DFT results

reaction H2* → 2 H* on Ru(0001) precovered with 2.0 tmm per nm², 1.02 nm² cell, tmm: trimethylenemethane by rev-vdW-DF2 (remark: this method missed its lab check on clean surfaces' barriers) -> activation barrier relative to the adsorbed reactant 0.01 eV, activation barrier for the back reaction starting from separately adsorbed products 0.83 eV, transition-state energy relative to the gas-phase reactant -0.42 eV, ΔEa,app (covered − clean), with gas-phase reference states 0.07 eV
the reaction CHCHCHCHCC* → CCHCHCHCC* + H* on Mo(111) by r2SCAN+rVV10//rev-vdW-DF2 (remark: the same calculation in rev-vdW-DF2 missed its lab check) -> activation barrier relative to the adsorbed reactant 0.19 eV
loss of one H atom from adsorbed CCH2CH2C to the Ir(111) surface, leaving CCH2CHC* and H* by rev-vdW-DF2 (remark: this method missed its lab check) -> activation barrier relative to the adsorbed reactant 0.99 eV
scission of CH3NCH2* into CH3NCH* and H* on the (100) face of the δ phase of Ni2Si terminated by Ni (axes b < a < c) by optB88-vdW//rev-vdW-DF2 (remark: the same calculation in rev-vdW-DF2 missed its lab check) -> activation barrier relative to the adsorbed reactant 0.52 eV, transition-state energy relative to the gas-phase reactant -1.00 eV
the reaction H2O* → OH* + H* on Rh(211) by rev-vdW-DF2 (remark: this method missed its lab check) -> activation barrier relative to the adsorbed reactant 0.64 eV, transition-state energy relative to the gas-phase reactant -0.01 eV
reaction star-C4* → CCC* + C* on Al/Sc-terminated Al3Sc(111), star-C4: three bare carbon atoms around a fourth by rev-vdW-DF2 (remark: this method missed its lab check) -> activation barrier relative to the adsorbed reactant 1.91 eV
elementary step Ni(CH3N(CH3)CHCH(CH3)O)(ads) → Ni(ads) + CH3N(CH3)CHCH(CH3)O(ads) on the mixed Ni/Si-terminated NiSi(111) surface by r2SCAN+rVV10//rev-vdW-DF2 (remark: the same calculation in rev-vdW-DF2 missed its lab check) -> activation barrier relative to the adsorbed reactant 0.84 eV
the reaction CH2N* → HCN* + H* on Mo/Si-terminated tetragonal MoSi2(110) by r2SCAN+rVV10//rev-vdW-DF2 (remark: the same calculation in rev-vdW-DF2 missed its lab check) -> activation barrier relative to the adsorbed reactant 1.05 eV